{"compound": "α-quartz O2Si", "system": "complex of a K interstitial defect and a B-for-Si substitution (K(i)–B(Si)), charge 0, atom: K with 7 O at 2.41 to 3.12 Å, 1 B at 2.81 Å and 2 Si at 2.95 to 2.99 Å, part of the defect", "method": "r²SCAN ΔSCF", "remark": "such values missed their lab check, which had only other elements", "K 2p BE shift referenced to the K_i defect with charge +1 [eV]": -1.31, "initial-state K 2p binding-energy shift with respect to the K interstitial with charge +1 [eV]": -1.29, "K 2p XPS shift due to final-state effects (referenced to interstitial potassium in the +1 charge state) [eV]": -0.02}